Simulation summary

Compound, System, Functional, Remark, Arrhenius activation energy of molecular desorption (250 °C) [eV], Log10 of the prefactor of molecular desorption in s⁻¹ (250 °C), Log10 of the rate constant of molecular desorption in s⁻¹ (150 °C), Log10 of the rate constant of molecular desorption in s⁻¹ (250 °C), Log10 of the rate constant of molecular desorption in s⁻¹ (350 °C)
"methylated amorphous SiO2 as a model for SiOCH, with 2.8 Si–CH3 nm⁻² and 1.4 OH nm⁻²", "AlCl3 adsorbed on a full inhibitor layer of (dimethylamino)trimethylsilane (bound by SiMe3(NMe2) + H* → SiC3H9* + C2H7N; 0.7 per nm²), 1.45 nm² periodic slab model", transition-state theory on r2SCAN+rVV10, not checked against measurements; one patch of a glass that a learned potential made; the slab may have a lower form; with estimated vibrations, 1.15, 18.0, 4.3, 7.0, 8.7